First-principles data

With SevenNet-0 (machine-learned potential), we obtain for tetragonal Sc₂Se₂Te (space group I4̄m2, no. 119) a volume of 29.2 Å³/atom.

With GFN1-xTB (tight binding), we obtain for InB3N2As2 (space group R3m) a volume of 12.1 Å³/atom.